Computed values

Calculations on rhombohedral NbHfCN (R3m, no. 160) with LAK (remark: doubtful: it includes the strain energy of another functional's geometry) yield an enthalpy of formation of -1.1 eV atom⁻¹. With SevenNet-0 (machine-learned potential), we obtain for monoclinic PtCoFe<sub>2</sub>B<sub>2</sub> (Cm, no. 8) an enthalpy of formation of -0.2 eV atom⁻¹. Calculations on SiGe (P63/mmc) with LAK (remark: doubtful: it includes the strain energy of another functional's geometry) yield an enthalpy of formation of 0.6 eV atom⁻¹. With LDA, we obtain for trigonal GeScSb<sub>3</sub>Te<sub>7</sub> (P3m1, no. 156) (remark: doubtful: it includes the strain energy of another functional's geometry) an enthalpy of formation of -0.3 eV atom⁻¹. With PBE, we obtain for cubic perovskite PbRbI<sub>3</sub> an enthalpy of formation of -1.1 eV atom⁻¹. With MACE-MPA-0 (machine-learned potential), we obtain for orthorhombic NiPd<sub>2</sub>Co (Pmm2, no. 25) an enthalpy of formation of 0.0 eV atom⁻¹. Calculations on orthorhombic GaInSTe (Fmmm, no. 69) with PBEsol yield an enthalpy of formation of -0.3 eV atom⁻¹. With PBEsol+D3(BJ), we obtain for orthorhombic Al<sub>3</sub>NPAs (Imm2, no. 44) (remark: doubtful: it includes the strain energy of another functional's geometry) an enthalpy of formation of -0.6 eV atom⁻¹. Calculations on orthorhombic NiCoGeSi (Pmm2, no. 25) with WC (remark: doubtful: it includes the strain energy of another functional's geometry) yield an enthalpy of formation of -0.3 eV atom⁻¹. Calculations on hexagonal In<sub>3</sub>Cu<sub>4</sub>Au (P-6m2, no. 187) with r2SCAN yield an enthalpy of formation of 0.2 eV atom⁻¹. With r2SCAN, we obtain for orthorhombic Ir<sub>2</sub>PbSrO<sub>6</sub> (Pmn2<sub>1</sub>, no. 31) an enthalpy of formation of -1.4 eV atom⁻¹. With PBE, we obtain for BaHfO2S (P4/mmm) (remark: doubtful: it includes the strain energy of another functional's geometry) an enthalpy of formation of -2.7 eV atom⁻¹. Calculations on hexagonal PdCo<sub>2</sub> (P-6m2, no. 187) with PBEsol yield an enthalpy of formation of 0.1 eV atom⁻¹. Calculations on hexagonal In<sub>2</sub>CaP<sub>2</sub> (P6<sub>3</sub>/mmc, no. 194) with PET-MAD-S 1.6 (machine-learned potential) yield an enthalpy of formation of -0.8 eV atom⁻¹. Calculations on rhombohedral Sr<sub>3</sub>SbFeO<sub>6</sub> (R-3c, no. 167) with PBE+U yield an enthalpy of formation of -2.4 eV atom⁻¹. With PBEsol, we obtain for rhombohedral ordered Ga<sub>0.5</sub>Al<sub>1.5</sub>Se<sub>3</sub> (R-3, no. 148) an enthalpy of formation of -0.7 eV atom⁻¹.